Simulation summary

compound, space group, functional, magnetic moment per atom [μB per atom]
CsFeO7P2, #14, r2SCAN+U, 0.00
B2Mn2NiRh5, #127, r²SCAN, 0.16
Cl6CoMnRb2, #166, r2SCAN+U, 0.20
Co2Ga5Zn, #84, r²SCAN, 0.11
Mn9Ti2Zr, #12, r²SCAN, 0.00
Hf3Cu5, P4/mmm, r²SCAN, 0.00
B2Ce2Co5, #194, r²SCAN, 0.00
F6NiRb2Zn, #225, r2SCAN+U, 0.00
Mn4Ti5V, #123, r²SCAN, 0.21
Fe4IrZr, #216, r²SCAN, 1.77
Al2B2Fe, #127, r²SCAN, 0.00
AgO8P2Rb3, #2, r²SCAN, 0.00